{"formula": "GaCdHf₄C₂", "sg": "P6̄m2", "xc": "DFT (PBEsol)", "modulus of elasticity in shear [GPa]": 70, "Young's modulus [GPa]": 180}